CuSrO₄ (001) (space group No. 2), 6.1 Å film by r2SCAN meta-GGA -> mean distance to the nearest neighbour 1.726 Å, distance between the film's outermost nuclei 4.763 Å, shortest distance between two atoms 1.317 Å
Al₂Ga₃Y (112̄0) (space group No. 164), 9.0 Å film by r2SCAN meta-GGA -> mean distance to the nearest neighbour 2.699 Å, distance between the film's outermost nuclei 6.981 Å, shortest distance between two atoms 2.557 Å
ZnLaCa (100) (space group No. 107), 9.0 Å film by r2SCAN meta-GGA -> mean distance to the nearest neighbour 3.110 Å, distance between the film's outermost nuclei 7.274 Å, shortest distance between two atoms 3.033 Å
PbTe2 (space group Pnnm), (100) surface, 9.2 Å film by DFT (PBEsol) -> mean distance to the nearest neighbour 2.888 Å, distance between the film's outermost nuclei 7.804 Å, shortest distance between two atoms 2.684 Å
ZnLaSi (100) (space group No. 119), 6.3 Å film by r2SCAN meta-GGA -> mean distance to the nearest neighbour 2.632 Å, distance between the film's outermost nuclei 4.253 Å, shortest distance between two atoms 2.337 Å
Zn₂Hg₂CdSe₅ (100) (space group No. 119), 6.3 Å film by HSE06 hybrid DFT -> mean distance to the nearest neighbour 2.527 Å, distance between the film's outermost nuclei 4.697 Å, shortest distance between two atoms 2.430 Å
TaGeSb, (100) slab, about 7 Å thick (on the ordered crystal's own axes), with Nb for the outermost Ta by DFT (PBEsol) -> mean distance to the nearest neighbour 2.701 Å, height between the outermost atoms 5.584 Å, distance from a replaced site to the nearest atom of the rest of the film 2.605 Å
CsPbTlCl6 (space group P312), (11-20) surface, 10.8 Å film by r2SCAN meta-GGA -> mean distance to the nearest neighbour 2.664 Å, distance between the film's outermost nuclei 10.51 Å, shortest distance between two atoms 2.407 Å
Al₂La₃Mg (110) (space group No. 123), 5.3 Å film by r2SCAN meta-GGA -> mean distance to the nearest neighbour 3.180 Å, distance between the film's outermost nuclei 3.608 Å, shortest distance between two atoms 3.139 Å
YPdBi2 (space group P4/nmm), (100) surface, 4.6 Å film by DFT (PBEsol) -> mean distance to the nearest neighbour 2.825 Å, distance between the film's outermost nuclei 3.816 Å, shortest distance between two atoms 2.726 Å
YbPb3 (space group Pm-3m), (111) surface, 11.1 Å film by r2SCAN meta-GGA -> mean distance to the nearest neighbour 3.323 Å, distance between the film's outermost nuclei 8.493 Å, shortest distance between two atoms 3.262 Å
Al₂MoW (110) (space group No. 99), 11.4 Å film by r2SCAN meta-GGA -> mean distance to the nearest neighbour 2.633 Å, distance between the film's outermost nuclei 9.332 Å, shortest distance between two atoms 2.528 Å
Cu₂GeSTe₂ (100) (space group No. 44), 8.3 Å film by r2SCAN meta-GGA -> mean distance to the nearest neighbour 2.331 Å, distance between the film's outermost nuclei 6.429 Å, shortest distance between two atoms 2.188 Å
SnPdScLi (110) (space group No. 216), 6.8 Å film by r2SCAN meta-GGA -> mean distance to the nearest neighbour 2.696 Å, distance between the film's outermost nuclei 7.476 Å, shortest distance between two atoms 2.658 Å
InBi, (010) film, about 8 Å thick (on the ordered crystal's own axes), with Ga for the outermost In by DFT (PBEsol) -> mean distance to the nearest neighbour 3.071 Å, height between the outermost atoms 5.357 Å, distance from a replaced site to the nearest atom of the rest of the film 3.030 Å
FeHf₄, (100) slab, about 12 Å thick, with Zr for the outermost Hf by DFT (PBEsol) -> mean distance to the nearest neighbour 2.633 Å, height between the outermost atoms 10.50 Å, distance from a replaced site to the nearest atom of the rest of the film 2.963 Å
Cu₂Ni₇ (101̄0) (space group No. 189), 17.6 Å film by DFT (PBEsol) -> mean distance to the nearest neighbour 2.371 Å, distance between the film's outermost nuclei 15.81 Å, shortest distance between two atoms 2.334 Å
MoZr₂Mg (110) (space group No. 123), 7.2 Å film by r2SCAN meta-GGA -> mean distance to the nearest neighbour 2.845 Å, distance between the film's outermost nuclei 4.886 Å, shortest distance between two atoms 2.710 Å
Ni₃TlO₆ (010) (space group No. 12), 4.2 Å film by r2SCAN meta-GGA -> mean distance to the nearest neighbour 1.890 Å, distance between the film's outermost nuclei 2.647 Å, shortest distance between two atoms 1.762 Å
Ga₂AgAu₄La (112̄0) (space group No. 166), 4.4 Å film by r2SCAN meta-GGA -> mean distance to the nearest neighbour 2.693 Å, distance between the film's outermost nuclei 3.151 Å, shortest distance between two atoms 2.607 Å
Ga₃In₂As₄Sb (100) (space group No. 119), 4.2 Å film by r2SCAN meta-GGA -> mean distance to the nearest neighbour 2.475 Å, distance between the film's outermost nuclei 3.818 Å, shortest distance between two atoms 2.382 Å
Zn₄Au₅Hf (110) (space group No. 123), 8.8 Å film by r2SCAN meta-GGA -> mean distance to the nearest neighbour 2.724 Å, distance between the film's outermost nuclei 6.743 Å, shortest distance between two atoms 2.679 Å
Si4C (space group R-3m), (11-20) surface, 3.5 Å film by r2SCAN meta-GGA -> mean distance to the nearest neighbour 1.984 Å, distance between the film's outermost nuclei 2.937 Å, shortest distance between two atoms 1.782 Å
TiHfSe₄ (110) (space group No. 74), 7.7 Å film by r2SCAN meta-GGA -> mean distance to the nearest neighbour 2.516 Å, distance between the film's outermost nuclei 5.785 Å, shortest distance between two atoms 2.426 Å